DFT results

According to r2SCAN meta-GGA, O_i in a-In-Ga-Zn-O (In:Ga:Zn = 1:1:4) (at a site where it rests at charge 0 as a peroxide ion, with O bonded to Zn at 1.94 Å, Zn at 2.02 Å, Zn at 2.26 Å, and O bonded to In at 2.11 Å, In at 2.19 Å, Fermi level at the conduction band minimum, against ½O2) (remark: a learned potential made the glass; not checked against measurements, and a related check on crystals missed; one site in one model) has a defect formation energy E^f[X^q] for q = 0 of 0.55 eV and a defect formation energy E^f[X^q] for q = -2 of -0.62 eV.

At the HSE06 (relaxed in HSE06) level, interstitial Cl in amorphous InGaZnO4 (cooled at 3 K/ps) (at a site where it rests at charge -1 as a chloride ion, with Cl bonded to Ga at 2.56 Å, Zn at 2.78 Å, Zn at 2.79 Å, Fermi level at the conduction band minimum, against ½Cl2) (remark: a learned potential made the glass; not checked against measurements; one site in one model) shows a defect formation energy E^f[X^q] for q = -1 of -0.67 eV.

At the r2SCAN+rVV10//rev-vdW-DF2 level, Ta(HN(CH3)2)(N(CH3)2)4N adsorbed on N-terminated ε-TaN(10-11) (remark: the same calculation in rev-vdW-DF2 missed its lab check; some starts fell apart, so it may be short-lived) shows an energy of formation from Ta(s), CH4(g), NH3(g) and H2(g) of 5.45 eV.

According to HISS, missing oxygen atom in amorphous In-Ga-Zn oxide with In, Ga and Zn in the atomic ratio 2:1:3 (mean over sites, Fermi level at the conduction band minimum, against ½O2) (remark: a learned potential made the glass; not checked against measurements) has a defect formation energy E^f[X^q] for q = +2 of 3.89 eV.

According to rev-vdW-DF2, Mo(NH2)Br adsorbed on Mo/N-terminated β-Mo2N(001) (remark: this method missed its lab check; the program warned about an electronic state) has an energy of formation from Mo(s), HBr(g), NH3(g) and H2(g) of -2.20 eV.

According to RPBE//rev-vdW-DF2, Mo(CH3)Cl4 adsorbed on Mo(111) (remark: the same calculation in rev-vdW-DF2 missed its lab check; some starts fell apart, so it may be short-lived) has an energy of formation from Mo(s), CH4(g), HCl(g) and H2(g) of -3.99 eV.

According to r2SCAN+rVV10//rev-vdW-DF2, CH3CNHCH2 on the (111) surface of iridium (remark: the same calculation in rev-vdW-DF2 missed its lab check) has a formation energy referenced to gas-phase CH4, NH3 and H2 of 1.82 eV.

At the r2SCAN meta-GGA level, substitutional Ga on an Hf site near the amorphous HfO2/amorphous InGaZn4O7 interface (3.8 Å into the amorphous HfO2 from interface 1, at a site bonded to 7 O, Fermi level at the VBM of amorphous InGaZn4O7, against α-Ga and hcp Hf) (remark: one site in one model; includes a wider rearrangement of the stack; its depth differs with its charge; not checked against measurements) shows an E^f (q = +1) of 6.49 eV and an E^f (q = -1) of 7.79 eV.

At the RPBE//rev-vdW-DF2 level, CHOH adsorbed on Rh(211) precovered with 1.7 hfac per nm² (1.78 nm² cell, hfac: hexafluoroacetylacetonate) (remark: the same calculation in rev-vdW-DF2 missed its lab check on clean surfaces; the search may have missed a lower arrangement of the layer) shows a formation energy referenced to gas-phase CH4, H2O and H2 of 1.56 eV.

At the rev-vdW-DF2 level, NH on the (111) surface of copper (remark: this method missed its lab check) shows a formation energy relative to NH3(g) and H2(g) of 0.68 eV.

At the r2SCAN meta-GGA level, an N vacancy near the interface of SiO2 on Si3N4 (5.8 Å into the amorphous Si3N4 from interface 1, at a site bonded to 3 Si, Fermi level at the VBM of amorphous Si3N4, against N2 molecules) (remark: one site in one model; includes a wider rearrangement of the stack; not converged with the cell's size; not checked against measurements) shows an E^f (q = +3) of 2.44 eV.

According to HSE06 hybrid DFT, a single Cl-for-O substitution in an amorphous oxide with cation composition In:Ga:Zn = 10:1:1 (O site initially coordinated by four In (2.15, 2.15, 2.21, 2.21 Å), Fermi level at the CBM, chemical potentials from ½Cl2 and ½O2) (remark: a learned potential made the glass; not checked against measurements; one site in one model) has a defect formation energy E^f[X^q] for q = +1 of 2.68 eV.

According to rev-vdW-DF2, SiCl2I/MoSi2(110) (tetragonal phase, Mo/Si-terminated) (remark: this method missed its lab check) has a formation energy (gas-phase reference states: HCl, SiH4, HI, H2) of -4.48 eV.

At the DD-PBE0 level, F_i in a-In-Ga-Zn-O (In:Ga:Zn = 1:3:2) (fluoride site in the -1 state, cation–F distances 2.12 Å (In), 2.35 Å (Zn), 2.39 Å (In), EF at the CB edge, vs. ½F2) (remark: a learned potential made the glass; not checked against measurements; one site in one model) shows a defect formation energy E^f[X^q] for q = -1 of -3.98 eV.

According to r2SCAN+rVV10//rev-vdW-DF2, CH3CCH3/Al3Ti(110) (Al-terminated) (remark: the same calculation in rev-vdW-DF2 missed its lab check) has a formation energy relative to CH4(g) and H2(g) of 2.69 eV.

According to r2SCAN+rVV10//rev-vdW-DF2, cyclo[CH(SiH2)CHCHCHCH](ads) on NiSi(111), Ni/Si-terminated (remark: the same calculation in rev-vdW-DF2 missed its lab check) has a formation energy referenced to gas-phase SiH4, CH4 and H2 of 4.35 eV.

According to RPBE//rev-vdW-DF2, CH3CH2CHC on the (10-15) surface of ruthenium (remark: the same calculation in rev-vdW-DF2 missed its lab check) has a formation energy relative to CH4(g) and H2(g) of 3.63 eV.

At the HSE06 hybrid DFT level, a near-interface V_O at the 4H-SiC(11-20)/SiO2 interface (0.6 Å into the amorphous SiO2 from interface 1, at a site bonded to 2 Si, Fermi level at the VBM of 4H-SiC, against O2 molecules) (remark: one site in one model; not checked against measurements) shows an E^f (q = +2) of 4.65 eV, an E^f (q = +1) of 4.65 eV and an E^f (q = 0) of 4.78 eV.

According to r2SCAN+rVV10//rev-vdW-DF2, CH3NCH/CoSi2(111) (Si-terminated) (remark: the same calculation in rev-vdW-DF2 missed its lab check) has a formation energy referenced to gas-phase CH4, NH3 and H2 of 2.04 eV.

At the r2SCAN meta-GGA level, a single water molecule incorporated molecularly or as two hydroxyl groups in amorphous indium gallium zinc oxide (In:Ga:Zn = 2:3:1) (at a site beside a void where it rests at charge 0 as two hydroxyls, with O bonded to Zn at 2.03 Å, In at 2.17 Å, In at 2.49 Å, and O bonded to Zn at 2.00 Å, In at 2.18 Å, In at 2.29 Å, Fermi level at the conduction band minimum, against water vapour) (remark: a learned potential made the glass; not checked against measurements, and a related check on crystals missed; without dispersion; one site in one model) shows a defect formation energy E^f[X^q] for q = 0 of -1.28 eV.

At the rev-vdW-DF2 level, Al(CH3) adsorbed on Al/Ni-terminated NiAl(110) (remark: this method missed its lab check) shows a formation energy relative to Al(s), CH4(g) and H2(g) of -0.31 eV.

According to r2SCAN+rVV10//rev-vdW-DF2, cyclo[CH(SiCl)CHCHCHCH](ads) on CoSi(100), Co/Si-terminated (remark: the same calculation in rev-vdW-DF2 missed its lab check; the slab's lower magnetic state isn't used) has a formation energy (gas-phase reference states: HCl, SiH4, CH4, H2) of 3.57 eV.

At the RPBE//rev-vdW-DF2 level, Nb(CH3NCH2)(N(CH3)2)4 adsorbed on Si-terminated NbSi2(10-12) (remark: the same calculation in rev-vdW-DF2 missed its lab check) shows an energy of formation from Nb(s), CH4(g), NH3(g) and H2(g) of 12.98 eV.

According to rev-vdW-DF2, Ti(CH3)Cp2 adsorbed on Si-terminated C49-TiSi2(021) (axes a < c < b) (remark: this method missed its lab check; some starts fell apart, so it may be short-lived) has a formation energy relative to Ti(s), CH4(g) and H2(g) of 9.83 eV.